Simulation summary

| crystal | symmetry | case | functional | result | measured |
|---|---|---|---|---|---|
| Sc₄O | Cmce | - | DFT-r2SCAN | formation energy per atom -1.27 eV atom⁻¹ | - |
| Mn₇Ta₂Zr₄ | R3̄m | - | DFT-r2SCAN | shear modulus μ 82 GPa; Young's modulus 193 GPa | - |
| Mo₂SnO₆ | Pbcn | - | r2SCAN+U+rVV10 | crystallographic density Dx 6.47 g/cm³; decomposition energy (negative if stable) 49 meV per atom | - |
| Tc₃MnSr₂O₉ | Pnma | - | r2SCAN+U | shear modulus μ 83 GPa; Young's modulus 217 GPa | - |
| Cu₂AsF | Cmcm | - | r2SCAN+rVV10 | mean atomic volume 14.4 Å^3/atom | - |
| magnesium germanium phosphide | Pna2₁ | - | DFT-HSE06 | calculated min. direct gap 2.38 eV | MgGeP2 (sphalerite, F-43m): band gap 2.0 eV |
| Sn₂Co₂Ge | P3̄m1 | - | DFT-r2SCAN | crystallographic density Dx 8.80 g/cm³; decomposition energy (negative if stable) 205 meV per atom; E_coh 3.81 eV atom⁻¹; density of states at the Fermi energy 0.46 per eV per atom | - |
| TiNiB₆N₆F₆ | P3̄ | - | r2SCAN+rVV10 | crystallographic density Dx 3.04 g/cm³; decomposition energy (negative if stable) 40 meV per atom; E_coh 6.16 eV atom⁻¹ | - |
| PbSnSe3 | P21/m | - | r2SCAN+rVV10 | formation energy per atom -0.47 eV atom⁻¹ | - |
| Ba2WS5 | Pnma | - | r2SCAN+rVV10 | crystallographic density Dx 4.81 g/cm³; decomposition energy (negative if stable) 37 meV per atom; E_coh 5.08 eV atom⁻¹ | - |
| GaBiO₃ | Cm | - | optB86b-vdW | formation energy per atom -1.66 eV atom⁻¹ | - |
| MnRhO₅Se | P2₁2₁2₁ | - | r2SCAN+U+rVV10 | formation energy per atom -1.26 eV atom⁻¹ | - |
| YPtBi | F-43m | - | r2SCAN+D4 | calculated band-gap energy 0.00 eV | - |
| WMn₃N₄ | P4̄3m | - | DFT-r2SCAN | energy lowering from the trial's own spin structure to the most stable one found, whether collinear or non-collinear 34.0 meV per magnetic atom; stabilisation energy of non-collinear magnetic order at fixed crystal structure 23.8 meV per magnetic atom; spin-spin angle θij of the nearest noncollinear pair 135 °; energy lowering from the most stable collinear to a non-collinear spin structure 15.3 meV per magnetic atom; stabilisation energy of non-coplanar magnetic order with respect to the lowest-energy planar or collinear order 0.0 meV per magnetic atom; EFM − E_min (minimum over collinear and non-collinear orders) 414 meV per magnetic atom | - |
| TiGeMoO₆ | Pna2₁ | - | r2SCAN+U | calculated band-gap energy 1.60 eV | - |
| VInI₃ | Pnma | - | r2SCAN+U+rVV10 | shear modulus μ 14 GPa; Young's modulus 35 GPa | - |
| Al₃Ni₂Fe | P3̄m1 | - | DFT-r2SCAN | compression modulus 162 GPa | - |
| RuSnYO₆ | P3̄1c | - | DFT-HSE06 | calculated band-gap energy 2.53 eV | - |
| Pd₃Ru₂Sb₅ | Pnma | - | r2SCAN+rVV10 | crystallographic density Dx 9.74 g/cm³; decomposition energy (negative if stable) 36 meV per atom; E_coh 4.40 eV atom⁻¹; density of states at the Fermi energy 0.44 per eV per atom | - |
| zirconium oxysulfide | Pnma | - | DFT-r2SCAN | crystallographic density Dx 5.20 g/cm³; decomposition energy (negative if stable) 128 meV per atom; E_coh 6.50 eV atom⁻¹ | ZrOS (cubic, P213): density 4.87 g/cm³ |
| VNb₃TiTe₄ | Cm | double counting: fixed, bands: pbesol, kelvin: 600 | PBEsol+DMFT at 600 K with a fixed double counting, paramagnetic | DMFT bandgap Eg in the PM phase 0.0 eV; m*/m_band (DMFT) 1.55; Sommerfeld coefficient γ per formula unit from DMFT 24.8 mJ/(mol K²); largest long-time local moment (z component, paramagnetic DMFT) 1.10 μB; maximum DMFT instantaneous local moment √⟨m_z²⟩ 2.22 μB | - |
| MgAg₂O₂ | P1̄ | - | DFT-r2SCAN | mean atomic volume 14.0 Å^3/atom | - |
| willemite-II silicon nitride | - | - | DFT-HSE06 | calculated band-gap energy 5.52 eV | Si3N4 (amorphous): band gap 5.0 eV (approximate value) |
| SnGe₅Si | C2 | - | DFT-r2SCAN | formation energy per atom 0.03 eV atom⁻¹ | - |
| Co₁₂Fe₂P₇ | P6̄ | - | DFT-r2SCAN | formation energy per atom -0.39 eV atom⁻¹ | - |
| SrCa3Mg2Ir2O12 | Pn-3 | - | DFT-r2SCAN | net magnetisation per magnetic atom with non-collinear spins allowed 0.00 μB | - |
| Ni₇Co₃La₂ | Pmma | - | DFT-r2SCAN | crystallographic density Dx 8.37 g/cm³; decomposition energy (negative if stable) 41 meV per atom; E_coh 4.70 eV atom⁻¹; density of states at the Fermi energy 0.66 per eV per atom | - |
| Sc2GaTiO6 | Pna21 | - | r2SCAN+U | crystallographic density Dx 4.34 g/cm³; decomposition energy (negative if stable) 31 meV per atom | - |
| Al₃MnCa₂ (111) | C2 | - | DFT-r2SCAN | specific surface energy 1.02 J/m2 | - |
| Fe₂BaGe₂ | I4/mmm | - | DFT-r2SCAN | crystallographic density Dx 6.04 g/cm³; decomposition energy (negative if stable) 149 meV per atom; E_coh 4.06 eV atom⁻¹; density of states at the Fermi energy 0.16 per eV per atom | - |
| Cu5NbO4 | P1 | - | DFT-r2SCAN | crystallographic density Dx 6.14 g/cm³; decomposition energy (negative if stable) 46 meV per atom; E_coh 4.92 eV atom⁻¹; density of states at the Fermi energy 0.06 per eV per atom | - |
| Sc2Rh5AlB2 | P4/mmm | - | DFT-r2SCAN | mean atomic volume 14.0 Å^3/atom | - |